1. α-cristobalite SiO2(101) with 4.9 single silanols per nm², surface O atom (bonded to Si, and to Hf of the adsorbate; 0.3 Å below the adsorbate-free surface's top heavy atom) beside the adsorbed product of the step O-Hf(NEtMe)3* + H2Se → O-Hf(NEtMe)2(SeH)* + HNEtMe (earlier: Hf(NEtMe)4 binds at O-H and loses NEtMe as HNEtMe), coverage 0.61 per nm²: r²SCAN+rVV10 (remark: the product may have lower forms) bond length O-Si 1.60 Å, bond length O-Hf (to the adsorbate) 1.98 Å
2. free-standing HfO<sub>2</sub> slab (parent phase: monoclinic P21/c, orientation: (-101), cation layers: 8), adsorbate density 3 HF/35 Å² on each face: PBEsol on r²SCAN+rVV10 geometries (remark: not checked against measurements; sensitive to the arrangement of H) magnitude of the difference between its faces' vacuum levels 0.00 eV
3. amorphous InGaZnO4 (cooled at 3 K/ps), O atom (bonded to 1 In, 1 Ga and 2 Zn; 3.80 Å from the defect) at an O vacancy holding one H (charge +1; as H on metal; the missing O was bonded to 3 Ga; nearest metals Ga at 1.6 Å, Ga at 2.1 Å, Ga at 2.7 Å, Ga at 2.8 Å and In at 3.3 Å): DFT-r2SCAN (remark: such values missed their lab check; a learned potential made the glass; includes a lasting rearrangement of the glass; the sign means little, as η is near 1) quadrupole coupling C_Q of ¹⁷O -3.02 MHz, field-gradient asymmetry η 0.93
4. 0.5 ML O(3-fold hollow)/Mo(110)-(2×1), C atom (in C4H10AlO; bonded to 3 H and C; one of 2 alike) of reacted AlMe2(OiPr) (split into C4H10AlO (on Mo and O) and CH3 (on Mo)), θ = 0.89 nm⁻²: r²SCAN on r²SCAN+rVV10 geometries (remark: other products may be lower; the hole is probably overscreened in this small cell) Bader charge of C (with the core hole, counting its charge) -1.09 e, adsorbate's gain of Bader electrons with the core hole (which overstates the charge transfer) 0.32